Q: What does DFT-LDA give for MgSc2Hf [R-3m]?
A: The density of states within about 0.2 eV of the Fermi level is 1.389 states/eV per atom and the mean Fermi velocity is 1.812 10⁵ m/s.

Q: What does HSE give for Ba2AuSe [Cmcm]?
A: The density of states within about 0.4 eV of the Fermi level is 0.521 states/eV per atom.

Q: What does r²SCAN give for a (110) slab of LiScPdSn [F-43m] (film 9.1 angstroms in thickness)?
A: The mean distance to the nearest neighbour is 2.692 Å, the distance between the film's outermost nuclei is 9.717 Å and the shortest distance between two atoms is 2.631 Å.

Task: estimate the HSE result for a neutral Ge-site vacancy in Pd3Ge [I4/mcm] (supercell of 32 atoms).
Answer: density of states within about 0.4 eV of the Fermi level 0.353 states/eV per atom

Task: estimate the r²SCAN result for CaYAu2Ga4 [Amm2].
Answer: lattice constant a 6.637 Å, lattice constant b 4.497 Å and lattice constant c 10.29 Å

Q: What does DFT-LDA give for I substituting for Se in 2H-TaSe2 [P63/mmc] (1 in 16) (remark: doubtful: the cells may differ in a second way, such as a distortion that only some of them made, so their differences needn't come from the stated change)?
A: The density of states within about 0.4 eV of the Fermi level is 0.550 states/eV per atom.

Q: What does r²SCAN give for Co4CuAg5Al4 [P-1]?
A: The mean distance from Cu to its 12 nearest neighbours is 2.816 Å.

Q: What does GGA-PBEsol give for a neutral Mg-site vacancy in CaMg2Zn9 [C2/m] (supercell of 36 atoms)?
A: The density of states within about 0.4 eV of the Fermi level is 0.285 states/eV per atom.

Q: What does HSE give for Sc at the La position (3-fold site) in LaB2C [R-3m] (1 of 6 replaced)?
A: The substitution energy is 0.18 eV.

Task: estimate the HSEsol result for a (100) slab of ordered In0.4Ga0.2Al0.4Sb [I-4m2] (film 4.5 angstroms in thickness).
Answer: calculated band gap 1.43 eV

Q: What does HSE give for Zr5NiPt2 [P-4m2] (remark: doubtful: it includes the strain energy of another functional's geometry)?
A: The energy of mixing from Zr5Pt3 and Zr5Ni3 in the P-4m2 structure is -22.03 meV/atom.

Task: estimate the HSE result for a thin film exposing the (110) face of MgYAuCu (roughly 7 Å in thickness, outermost Au sites occupied by Ag).
Answer: work function 3.32 eV

Task: estimate the GGA-PBEsol result for a (110) slab of La2AuP2O [C2/m] (film 8.0 angstroms in thickness).
Answer: surface energy 1.15 J/m²

Q: What does r²SCAN give for neutral antisite Zn on the Ti sublattice (site 1 of 2) in Ti4Pd5Zn [P4/mmm] (40-atom supercell, referenced to the pure elements)?
A: The formation energy is -0.18 eV.

Q: What does r²SCAN give for neutral antisite W on the Nb sublattice in Nb3W [R-3m] (supercell of 32 atoms)?
A: The density of states within about 0.4 eV of the Fermi level is 1.056 states/eV per atom.

Task: estimate the r²SCAN result for MgBe2S3 [Cc].
Answer: lattice constant a 6.265 Å, lattice constant b 10.97 Å and lattice constant c 6.206 Å

Q: What does BEEF-vdW give for neutral antisite Ge on the Ni sublattice (site 4 of 4) in Ni9Ge2As [P4/mmm] (supercell of 48 atoms)?
A: The density of states within about 0.4 eV of the Fermi level is 0.681 states/eV per atom.

Task: estimate the DFT-LDA result for a (11-20) slab of KTlO2 [R-3m] (film 3.4 angstroms in thickness).
Answer: ionization potential 4.80 eV

Q: What does HSE give for a neutral O-site vacancy (next to 2 Bi and 2 Cu) in Cu2Bi5O12 [C2/m] (supercell of 38 atoms)?
A: The density of states within about 0.4 eV of the Fermi level is 0.039 states/eV per atom, the spin polarisation near the Fermi level is -34.32 %, the net spin moment of the cell is 4 μB and the largest spin moment on one atom is 1.079 μB.

Task: estimate the HSE06+D3(BJ) result for Si at the Sn position (site 2 of 4) in ordered Sn0.8Ge0.2S0.8Se1.2 [P3m1] (1 of 12 replaced).
Answer: calculated widest gap near the Fermi level 0.717 eV and calculated gap between filled and empty levels 0.717 eV

Q: What does HSE give for a (010) slab of Nb3Mo2Ru [Cmmm] (film 20.2 angstroms in thickness) (remark: doubtful: it includes the strain energy of another functional's geometry)?
A: The surface energy is 2.84 J/m².

Task: estimate the PET-MAD-S 1.6 (machine-learned potential) result for Y3CuPd3Ga4 [Imm2].
Answer: formation energy -0.80 eV per atom

Q: What does r²SCAN give for Au at the Zn position in La13Zn2 [P-1] (1 of 4 replaced)?
A: The substitution energy is -1.05 eV.

Q: What does SevenNet-l3i5 (machine-learned potential) give for the (110) surface of Sr2Ni3 [Cmce] (4.5 Å film)?
A: The surface energy is 0.37 J/m².

Task: estimate the OFR2 result for Ni2B [I4/mcm].
Answer: density of states within about 0.4 eV of the Fermi level 0.660 states/eV per atom

Q: What does HSE give for a (11-20) slab of HfNbCSn [P-3m1] (film 4.9 angstroms in thickness) (remark: doubtful: it includes the strain energy of another functional's geometry)?
A: The surface energy is 2.18 J/m².

Q: What does r²SCAN give for a (010) slab of Ag4Al3 [Cm] (film 5.9 angstroms in thickness)?
A: The surface energy is 1.01 J/m².

Task: estimate the r²SCAN result for the (100) surface of BaMg2AgSi [I4mm] (6.8 Å film).
Answer: surface energy 0.89 J/m²

Q: What does r²SCAN give for Mg3Ir2PtIn3 [P-62m]?
A: The volume is 17.7 Å³ per atom.

Q: What does HSE give for La2YAg6Al6 [Fmmm]?
A: The volume is 21.2 Å³ per atom.

Q: What does GGA-PBEsol give for the (100) surface of TaRuCo2 [I4/mmm] (5.5 Å film)?
A: The mean distance to the nearest neighbour is 2.529 Å, the distance between the film's outermost nuclei is 3.736 Å and the shortest distance between two atoms is 2.495 Å.

Task: estimate the HSE result for Cl at the S position (next to 1 Cu and 2 Pt) in lisiguangite (CuPtBiS3) (1 of 24 replaced).
Answer: substitution energy 1.06 eV